DFT results

hexagonal delafossite YCuO2, Y interstitial (Y_i) by r2SCAN with HSE06 band edges -> zero-phonon line energy E_ZPL for capture of a hole by the defect with charge +1 2.03 eV, Franck–Condon shift for hole capture at charge +1 0.38 eV, mean phonon energy of the q → q + 1 hole-capture transition with q = +1 52 meV, Huang–Rhys factor (lower bound) for hole capture in the +1 charge state 7.3, crossing-point barrier for nonradiative multiphonon hole capture by the center in charge state +1 1.76 eV, PL peak position for radiative hole capture by the +1 charge state 1.64 eV
ordered Mg0.8Zn0.2Se (R3m), Li atom occupying a Mg lattice site (LiMg), site 3a: 0 0 0.2 by r2SCAN+rVV10 with HSE06 band edges (remark: further charges may be stable) -> zero-phonon line for electron capture in charge state 0 2.25 eV, lattice reorganization energy λ (e⁻ capture, initial q = 0) 0.63 eV, average phonon energy for electron capture in charge state 0 31 meV, lower bound on the HR factor for electron capture at charge 0 20.2, classical electron capture barrier ΔE_b (initial charge 0) 1.05 eV, PL peak position for radiative electron capture by the 0 charge state 1.62 eV